DFT results

compound	symmetry	case	method	result
LuGa3	Pm-3m	(211) surface	r²SCAN	surface energy 0.90 J/m2
Er5Ge3C	P63/mcm	(10-11) surface	r²SCAN	work function 2.91 eV